Simulation summary

## dissociative ionization of gaseous ZrO(OH)$_{2}$ to ZrO(OH)⁺ + OH + 2e⁻ by electron impact
B2GP-PLYP-D3(BJ)//ωB97X-D3(BJ) results
remark: not checked against measurements
thermochemical onset at 0 K: 11.89 eV